Simulation summary

clean (2 × 1) Si(001) surface, band of the rock of SiH2 bonded to C and Si (mixed with the motion of the slab's own bonds; one mode per cell) at the reacting site after the step SiH3CH3(g) → SiH2CH3* + H* (at the two atoms of one dimer (bare Si and bare Si)), cell area 2.4 nm² | PBEsol (remark: the product may have lower forms) | harmonic normal-mode frequency 428 cm⁻¹